Task: estimate the r2SCAN meta-GGA result for Sc3Pt4Al4 in #71.
Answer: Sc 3d contribution to N(E_F) in states per eV per Sc atom 0.99, Pt 5d contribution to N(E_F) in states per eV per Pt atom 0.18 and Al 3p contribution to N(E_F) in states per eV per Al atom 0.40

Q: What does r2SCAN meta-GGA give for Nb2PtAu in #65?
A: The Nb 4d contribution to N(E_F) in states per eV per Nb atom is 0.74, the Pt 5d contribution to N(E_F) in states per eV per Pt atom is 0.30 and the Au 5d contribution to N(E_F) in states per eV per Au atom is 0.15.

Q: What does r2SCAN meta-GGA give for La3Ga3Si2 in #63?
A: The La 5d contribution to N(E_F) in states per eV per La atom is 0.91, the La 4f contribution to N(E_F) in states per eV per La atom is 0.099, the Ga 4s contribution to N(E_F) in states per eV per Ga atom is 0.031, the Ga 4p contribution to N(E_F) in states per eV per Ga atom is 0.28 and the Si 3p contribution to N(E_F) in states per eV per Si atom is 0.19.

Q: What does r2SCAN+rVV10 give for TaMoSe4 in #187?
A: The Ta 5d contribution to N(E_F) in states per eV per Ta atom is 0.96, the Mo 4d contribution to N(E_F) in states per eV per Mo atom is 0.073 and the Se 4p contribution to N(E_F) in states per eV per Se atom is 0.086.

Task: estimate the r2SCAN meta-GGA result for Pd2AuIn in Fm-3m.
Answer: Pd 4d contribution to N(E_F) in states per eV per Pd atom 0.26, Au 5d contribution to N(E_F) in states per eV per Au atom 0.091, In 5s contribution to N(E_F) in states per eV per In atom 0.071 and In 5p contribution to N(E_F) in states per eV per In atom 0.46

Task: estimate the r2SCAN meta-GGA result for Sc5Mg2Pt2Ag in #127.
Answer: Sc 3d contribution to N(E_F) in states per eV per Sc atom 0.76, Pt 5d contribution to N(E_F) in states per eV per Pt atom 0.068 and Ag 4d contribution to N(E_F) in states per eV per Ag atom 0.041

Q: What does r2SCAN meta-GGA give for Ca2Rh3CuSn4 in P-4m2?
A: The Ca 3d contribution to N(E_F) in states per eV per Ca atom is 0.41, the Rh 4d contribution to N(E_F) in states per eV per Rh atom is 0.63, the Cu 3d contribution to N(E_F) in states per eV per Cu atom is 0.11, the Sn 5s contribution to N(E_F) in states per eV per Sn atom is 0.053 and the Sn 5p contribution to N(E_F) in states per eV per Sn atom is 0.49.

Q: What does r2SCAN meta-GGA give for YRhGe3 in #107?
A: The Y 4d contribution to N(E_F) in states per eV per Y atom is 0.29, the Rh 4d contribution to N(E_F) in states per eV per Rh atom is 0.29, the Ge 4s contribution to N(E_F) in states per eV per Ge atom is 0.044 and the Ge 4p contribution to N(E_F) in states per eV per Ge atom is 0.20.

Task: estimate the r2SCAN meta-GGA result for BaCu2Zn3 in Cmcm.
Answer: Ba 5d contribution to N(E_F) in states per eV per Ba atom 1.02, Cu 3d contribution to N(E_F) in states per eV per Cu atom 0.088 and Zn 3d contribution to N(E_F) in states per eV per Zn atom 0.009

Q: What does r2SCAN meta-GGA give for SrCu3Ga2 in #63?
A: The Sr 4d contribution to N(E_F) in states per eV per Sr atom is 0.69, the Cu 3d contribution to N(E_F) in states per eV per Cu atom is 0.11, the Ga 4s contribution to N(E_F) in states per eV per Ga atom is 0.049 and the Ga 4p contribution to N(E_F) in states per eV per Ga atom is 0.45.

Q: What does r2SCAN meta-GGA give for Mn2Ir5SiB2 in #127?
A: The Mn 3d contribution to N(E_F) in states per eV per Mn atom is 0.12, the Ir 5d contribution to N(E_F) in states per eV per Ir atom is 0.17, the Si 3p contribution to N(E_F) in states per eV per Si atom is 0.047 and the B 2p contribution to N(E_F) in states per eV per B atom is 0.071.

Task: estimate the r2SCAN+rVV10 result for Cu2HgSnTe2Se2 in C2.
Answer: Se 4p contribution to N(E_F) in states per eV per Se atom 0.013

Q: What does r2SCAN meta-GGA give for CaRu2GeN in #63?
A: The Ca 3d contribution to N(E_F) in states per eV per Ca atom is 0.25, the Ru 4d contribution to N(E_F) in states per eV per Ru atom is 0.85, the Ge 4s contribution to N(E_F) in states per eV per Ge atom is 0.041, the Ge 4p contribution to N(E_F) in states per eV per Ge atom is 0.19 and the N 2p contribution to N(E_F) in states per eV per N atom is 0.23.

Q: What does r2SCAN meta-GGA give for half-Heusler TiNiSb?
A: The Ti 3d contribution to N(E_F) in states per eV per Ti atom is 1.47, the Ni 3d contribution to N(E_F) in states per eV per Ni atom is 0.50, the Sb 5s contribution to N(E_F) in states per eV per Sb atom is 0.009 and the Sb 5p contribution to N(E_F) in states per eV per Sb atom is 0.14.

Q: What does r2SCAN meta-GGA give for Fe2VSi in Fm-3m?
A: The Fe 3d contribution to N(E_F) in states per eV per Fe atom is 0.38, the V 3d contribution to N(E_F) in states per eV per V atom is 0.47 and the Si 3p contribution to N(E_F) in states per eV per Si atom is 0.11.

Task: estimate the r2SCAN meta-GGA result for AcPdPt2Ga2 in #164.
Answer: Ac 6d contribution to N(E_F) in states per eV per Ac atom 0.44, Ac 5f contribution to N(E_F) in states per eV per Ac atom 0.080, Pd 4d contribution to N(E_F) in states per eV per Pd atom 0.18, Pt 5d contribution to N(E_F) in states per eV per Pt atom 0.16, Ga 4s contribution to N(E_F) in states per eV per Ga atom 0.046 and Ga 4p contribution to N(E_F) in states per eV per Ga atom 0.39

Task: estimate the r2SCAN meta-GGA result for Pd8AgSn2 in Immm.
Answer: Pd 4d contribution to N(E_F) in states per eV per Pd atom 0.23, Ag 4d contribution to N(E_F) in states per eV per Ag atom 0.093, Sn 5s contribution to N(E_F) in states per eV per Sn atom 0.087 and Sn 5p contribution to N(E_F) in states per eV per Sn atom 0.35

Q: What does r2SCAN meta-GGA give for Ba2Mg4AlGe3 in #115?
A: The Ba 5d contribution to N(E_F) in states per eV per Ba atom is 0.34, the Al 3p contribution to N(E_F) in states per eV per Al atom is 0.63, the Ge 4s contribution to N(E_F) in states per eV per Ge atom is 0.023 and the Ge 4p contribution to N(E_F) in states per eV per Ge atom is 0.54.

Q: What does r2SCAN meta-GGA give for MnAgZn2 in #123?
A: The Mn 3d contribution to N(E_F) in states per eV per Mn atom is 0.51, the Ag 4d contribution to N(E_F) in states per eV per Ag atom is 0.036 and the Zn 3d contribution to N(E_F) in states per eV per Zn atom is 0.008.

Q: What does r2SCAN meta-GGA give for Ni2RhTe4 in #74?
A: The Ni 3d contribution to N(E_F) in states per eV per Ni atom is 0.60, the Rh 4d contribution to N(E_F) in states per eV per Rh atom is 0.32, the Te 5s contribution to N(E_F) in states per eV per Te atom is 0.023 and the Te 5p contribution to N(E_F) in states per eV per Te atom is 0.46.

Task: estimate the r2SCAN meta-GGA result for LaCu4Au8 in #139.
Answer: La 5d contribution to N(E_F) in states per eV per La atom 0.53, La 4f contribution to N(E_F) in states per eV per La atom 0.079, Cu 3d contribution to N(E_F) in states per eV per Cu atom 0.11 and Au 5d contribution to N(E_F) in states per eV per Au atom 0.070

Q: What does r2SCAN meta-GGA give for Ba2CaPd4In3 in P-4m2?
A: The Ba 5d contribution to N(E_F) in states per eV per Ba atom is 0.66, the Ca 3d contribution to N(E_F) in states per eV per Ca atom is 0.38, the Pd 4d contribution to N(E_F) in states per eV per Pd atom is 0.21, the In 5s contribution to N(E_F) in states per eV per In atom is 0.076 and the In 5p contribution to N(E_F) in states per eV per In atom is 0.81.

Task: estimate the r2SCAN meta-GGA result for SrIrAs2 in #166.
Answer: Sr 4d contribution to N(E_F) in states per eV per Sr atom 0.25, Ir 5d contribution to N(E_F) in states per eV per Ir atom 0.33, As 4s contribution to N(E_F) in states per eV per As atom 0.029 and As 4p contribution to N(E_F) in states per eV per As atom 0.44

Task: estimate the r2SCAN meta-GGA result for BaCu2Sn in #194.
Answer: Ba 5d contribution to N(E_F) in states per eV per Ba atom 0.64, Cu 3d contribution to N(E_F) in states per eV per Cu atom 0.066, Sn 5s contribution to N(E_F) in states per eV per Sn atom 0.025 and Sn 5p contribution to N(E_F) in states per eV per Sn atom 0.30